Simulation summary

crystal	space group	system	method	elastic strain energy [meV atom⁻¹]	axial stress under uniaxial loading (tensile positive) [GPa]
Hf2ZrNbO8	Pmm2	uniaxially strained by -1.5% along [100]	SevenNet-l3i5 (machine-learned potential)	1.561	-2.926